Formula & Symmetry & Theory & Ionisation energy of a hydrogen-like donor [meV] & Donor Bohr radius [Å] & Static dielectric constant for point-charge screening \\
\hline
Ca3GeSe2S2 & P3_1, no. 144 & r2SCAN+rVV10 & 20.8 & 26.1 & 13.1 \\
Pb4O8SH2 & P-1, no. 2 & r2SCAN+rVV10 & 103.74 & 5.1 & 15.3 \\
HgSb2O6 & P-31m, no. 162 & r²SCAN & 23.2 & 25.1 & 12.4 \\
Li3AlSb2 & I-42d & r²SCAN & 26.5 & 20.4 & 13.2 \\
SnBe2SiAs4 & I-4, no. 82 & r²SCAN & 30.5 & 19.4 & 12.1 \\
CuYTe2 & P3m1, no. 156 & r2SCAN+rVV10 & 35.3 & 12.0 & 16.5 \\
SnSr2GeS4 & Cm, no. 8 & r²SCAN & 39.8 & 12.1 & 15.0 \\
NiAs-type MgSe & - & r2SCAN+rVV10 & 30.2 & 16.6 & 14.3 \\